DFT (PBE) run on MoWS2Te2 [#156], niobium dopant on a tungsten site, 1 out of 4 finished: calculated HOMO-LUMO gap = 0.000 eV
DFT (PBE) run on Mg4CdS5 [R3m], (11-20) surface, 6.1 Å film finished: surface energy per unit area = 0.54 J/m2
PET-MAD-S 1.6 (machine-learned potential) run on BiGaMg4(11-20) surface [#166], 9.3-Å-thick slab finished: surface energy per unit area = 0.67 J/m2
DFT (PBE) run on Te [#221] finished: density of states within about 0.4 eV of the Fermi energy = 0.587 states/eV per atom